DFT results

RuCaB4 (Pbam, #55) by r2SCAN → reflectivity for light of wavelength 450 nm 40 %, reflectivity for light of wavelength 550 nm 43 %, reflectivity for light of wavelength 633 nm 44 %, reflectivity for light of wavelength 650 nm 44 %
CsPSeS2 (Immm) by r²SCAN+rVV10 → mean Bader effective charge QB of Cs 0.82 e, mean Bader effective charge QB of P 1.39 e, mean Bader effective charge QB of Se -0.31 e, mean Bader effective charge QB of S -0.95 e